Simulation summary

PET-OMat-S (machine-learned potential) run on Ag4SrAs2 in R-3m (remark: without LO-TO splitting) finished: top zone-centre optical mode = 150 cm⁻¹
MACE-MPA-0 (machine-learned potential) run on CaGe in Cmcm, -3% biaxial strain in the (001) plane (remark: without LO-TO splitting) finished: top zone-centre optical mode = 236 cm⁻¹
r2SCAN run on MnTlSn in I4mm (remark: doubtful: it relaxed to a cell whose proportions differ from the given one's by over 8%; without LO-TO splitting) finished: top zone-centre optical mode = 132 cm⁻¹
SevenNet-0 (machine-learned potential) run on Zr2Nb2CN in P2/m (remark: without LO-TO splitting) finished: top zone-centre optical mode = 611 cm⁻¹